| crystal | space group | system | method | surface formation energy [J/m²] |
|---|---|---|---|---|
| Pd2MnSn | Fm-3m | (111) surface | DFT-r2SCAN | 1.34 |